RPBE predicts that monoclinic ScGa₃In₂N₆ (Pm, monoclinic) (remark: doubtful: it includes the strain energy of another functional's geometry) has an E_f of 0.0 eV per atom.